DFT results

1. Tl2US3 (P21/m): r²SCAN+rVV10 net magnetization 0.0 μB per atom
2. triclinic LiCo$_{8}$O$_{16}$ (P1): r²SCAN+U net magnetization 0.0 μB per atom
3. monoclinic CoPtCrO$_{6}$ (C2/c): r²SCAN+U net magnetization 0.3 μB per atom
4. monoclinic Tl$_{2}$CuHgCl$_{6}$ (C2/m): r²SCAN+U+rVV10 net magnetization 0.0 μB per atom